Calculated properties

| Crystal | Space group | Case | Method | Remark | Result |
|---|---|---|---|---|---|
| ordered GaSb$_{0.5}$As$_{0.5}$ | I$\bar{4}$2d, no. 122 | electron self-trapping | r2SCAN+rVV10 | no self-trapped carrier was found | E$_{trap}$ 0.00 eV |
| 4H-silicon carbide | - | yttrium replacing carbon, crystallographic site 2a located at 0, 0, 0.19 | r2SCAN with HSE06 band edges | further charges may be stable | zero-phonon energy for hole capture at a centre of charge -1 2.61 eV; lattice reorganization energy λ (h⁺ capture, initial q = -1) 0.26 eV; mean phonon energy ħω for hole capture at q = -1 73 meV; lower-bound Huang-Rhys factor for capture of a hole by the defect with charge -1 3.6; classical barrier for nonradiative hole capture in charge state -1 5.29 eV; E$_{em}$ (radiative h⁺ capture, initial charge -1) 2.35 eV |
| ordered GeSe$_{0.5}$S$_{0.5}$(103) surface | P2$_1$/m, no. 11 | Se termination above S | r2SCAN+rVV10 | - | Δz of surface Se (positive away from the slab center) 0.07 angstrom |
| LaNi$_2$Rh$_3$(10$\bar{1}$1) surface | P6/mmm, no. 191 | half a layer of Rh termination above Ni | r²SCAN | - | specific surface energy 2.03 J/m² |